{"compound": "CaFCl(11-20)", "space_group": "P63/mmc, #194", "system": "9.8 Å slab", "method": "r²SCAN", "ionization potential (IP) [eV]": 6.78}